{"compound": "orthorhombic CuAu₂Pd₅", "space_group": "Pbam, orthorhombic", "system": "neutral gold on the copper site, supercell of 32 atoms", "method": "DFT-r2SCAN", "average outward breathing displacement of the defect's nearest neighbours [Å]": 0.042, "maximum displacement of a host atom from its unrelaxed position [Å]": 0.070}